Li2 O1 [P4<sub>2</sub>/mnm, No. 136], (001) facet, 10.7 Å thick film by LDA → conduction band minimum below the vacuum level 2.07 eV
SrAl2Te4 [I422], (100) surface, 16.4 Å film by LDA → conduction band minimum below the vacuum level 4.08 eV
CsRb4F5 [C2/m], (010) surface, 8.0 Å film by optPBE-vdW → conduction band minimum below the vacuum level 1.55 eV
As1 Ba1 Cu1 [P2<sub>1</sub>3, No. 198], (001) facet, 6.6 Å thick film by r²SCAN → conduction band minimum below the vacuum level 1.83 eV
Cd3 Hg1 S2 Se2 [R3m, No. 160], (11-20) facet, 10.5 Å thick film by N12 → conduction band minimum below the vacuum level 4.31 eV
ZnPS3 [P-1], sheet, 2 layers by HSE06+D3 → conduction band minimum below the vacuum level 2.86 eV
Ge3 Se2 Te1 [P2<sub>1</sub>/m, No. 11], (010) facet, 8.1 Å thick film by LDA → conduction band minimum below the vacuum level 4.30 eV
F6 Pb1 Zn1 [R-3, No. 148], (10-10) facet, 4.6 Å thick film by vdW-DF3-opt2 → conduction band minimum below the vacuum level 8.38 eV